When CrSi4W [Cmmm, No. 65] is calculated with SevenNet-0 (machine-learned potential), the minimum optical phonon frequency ω_min at the Γ point (imaginary modes negative) is 116.7 cm^-1. We ran MACE-MPA-0 (machine-learned potential) on GaAl4 [C2/m] and found that its minimum optical phonon frequency ω_min at the Γ point (imaginary modes negative) is 74.63 cm^-1. When magnesium metasilicate [C2/m, No. 12] is calculated with GGA-PBEsol, the minimum optical phonon frequency ω_min at the Γ point (imaginary modes negative) is 150.6 cm^-1. We ran GGA-PBEsol on Bi2Sb2SeTe5 [Cm] and found that its minimum optical phonon frequency ω_min at the Γ point (imaginary modes negative) is 35.13 cm^-1. When PbSnSTe [R3m] is calculated with GGA-PBEsol, the minimum optical phonon frequency ω_min at the Γ point (imaginary modes negative) is 35.35 cm^-1. When Mg3H2Cl4 [I4/mmm] is calculated with MACE-MPA-0 (machine-learned potential), the minimum optical phonon frequency ω_min at the Γ point (imaginary modes negative) is 50.28 cm^-1. When AlCo2Pt [Pmmm, No. 47] is calculated with PET-OMat-S (machine-learned potential), the minimum optical phonon frequency ω_min at the Γ point (imaginary modes negative) is 119.6 cm^-1. When AlAsGaSb [Cm, No. 8] is calculated with PET-OMat-S (machine-learned potential), the minimum optical phonon frequency ω_min at the Γ point (imaginary modes negative) is 45.76 cm^-1. When TiSi3C4 [P3m1] is calculated with PET-OMAD-S (machine-learned potential), the minimum optical phonon frequency ω_min at the Γ point (imaginary modes negative) is 116.4 cm^-1. We ran GGA-PBEsol on LiAsSe2 [C2/m] and found that its minimum optical phonon frequency ω_min at the Γ point (imaginary modes negative) is 68.34 cm^-1. We ran MACE-MPA-0 (machine-learned potential) on ScGaO3 [C2/m] and found that its minimum optical phonon frequency ω_min at the Γ point (imaginary modes negative) is 95.41 cm^-1. We ran PET-MAD-S 1.6 (machine-learned potential) on HgMg2Te4Zn [R3m, No. 160] and found that its minimum optical phonon frequency ω_min at the Γ point (imaginary modes negative) is 21.43 cm^-1. When In4S5Se [C2, No. 5] is calculated with GGA-PBE, the minimum optical phonon frequency ω_min at the Γ point (imaginary modes negative) is 53.80 cm^-1. We ran SevenNet-0 (machine-learned potential) on Al2CuNiPt [P3m1, No. 156] and found that its minimum optical phonon frequency ω_min at the Γ point (imaginary modes negative) is 83.75 cm^-1. We ran rev-vdW-DF2 on a 2D sheet of graphite (carbon) [P63/mmc, No. 194] (2-layer-thick film) and found that its minimum optical phonon frequency ω_min at the Γ point (imaginary modes negative) is 32.01 cm^-1. When GaSbZr2 [Amm2, No. 38] is calculated with PET-OMAD-S (machine-learned potential), the minimum optical phonon frequency ω_min at the Γ point (imaginary modes negative) is 66.81 cm^-1. We ran MACE-MPA-0 (machine-learned potential) on GeSb2SnTe5 [Cm, No. 8] and found that its minimum optical phonon frequency ω_min at the Γ point (imaginary modes negative) is -77.95 cm^-1. When CdCl4Zn [C2/m, No. 12] is calculated with PET-OMAD-S+D3(BJ) (machine-learned potential), the minimum optical phonon frequency ω_min at the Γ point (imaginary modes negative) is 58.28 cm^-1. When S2Sb2SnTe2 [R3m, No. 160] is calculated with optB88-vdW, the minimum optical phonon frequency ω_min at the Γ point (imaginary modes negative) is 25.84 cm^-1. When copper indium ditelluride [P3m1, No. 156] is calculated with GGA-PBE, the minimum optical phonon frequency ω_min at the Γ point (imaginary modes negative) is 26.20 cm^-1. When AsNb2P [Imm2, No. 44] is calculated with GGA-PBEsol, the minimum optical phonon frequency ω_min at the Γ point (imaginary modes negative) is 159.7 cm^-1. We ran PET-OMat-S (machine-learned potential) on AuPdSn8 [C222, No. 21] and found that its minimum optical phonon frequency ω_min at the Γ point (imaginary modes negative) is 34.52 cm^-1. We ran MACE-MPA-0 (machine-learned potential) on CuNi2Zn3 [P4/mmm, No. 123] and found that its minimum optical phonon frequency ω_min at the Γ point (imaginary modes negative) is 96.78 cm^-1. When Sb2Se5Sn2 [Cm, No. 8] is calculated with PET-MAD-S 1.6 (machine-learned potential), the minimum optical phonon frequency ω_min at the Γ point (imaginary modes negative) is -86.94 cm^-1. When AlCdCuMn [P4mm, No. 99] is calculated with GGA-PBEsol, the minimum optical phonon frequency ω_min at the Γ point (imaginary modes negative) is 109.6 cm^-1. We ran MEAM (force field) on CoCu [P-3m1, No. 164] and found that its minimum optical phonon frequency ω_min at the Γ point (imaginary modes negative) is 88.82 cm^-1. We ran MACE-MPA-0 (machine-learned potential) on Pb2SnS2Se [P3m1] and found that its minimum optical phonon frequency ω_min at the Γ point (imaginary modes negative) is 25.96 cm^-1. When Ge2Se2SnTe [P3m1, No. 156] is calculated with MACE-MPA-0 (machine-learned potential), the minimum optical phonon frequency ω_min at the Γ point (imaginary modes negative) is 44.81 cm^-1. When CdMgO6Zn4 [Cm, No. 8] is calculated with MACE-MPA-0 (machine-learned potential), the minimum optical phonon frequency ω_min at the Γ point (imaginary modes negative) is 84.66 cm^-1. We ran PET-OMat-S (machine-learned potential) on GeSiW [Cmcm, No. 63] and found that its minimum optical phonon frequency ω_min at the Γ point (imaginary modes negative) is 123.6 cm^-1. We ran PET-OMAD-S (machine-learned potential) on InN3ScY [I4mm, No. 107] and found that its minimum optical phonon frequency ω_min at the Γ point (imaginary modes negative) is 112.3 cm^-1. We ran PET-OMat-S (machine-learned potential) on ZrMoP2 [Imm2] and found that its minimum optical phonon frequency ω_min at the Γ point (imaginary modes negative) is 158.1 cm^-1.